First-principles data

With DFT-r2SCAN, we obtain for CuPtSe3 in C2/m a minimum Cu–Se interatomic distance of 2.34 angstrom and a minimum Pt–Se interatomic distance of 2.50 angstrom. With DFT-r2SCAN, we obtain for Tb2Ti2O5S2 in I4/mmm (remark: 4f levels left out) a band-gap shift per unit pressure of 0.7 meV/GPa, a theoretical dE_g/d ln V of -0.10 eV, a theoretical dE_g^dir/d ln V of -0.10 eV and a bulk modulus −V(∂P/∂V) of 143 GPa.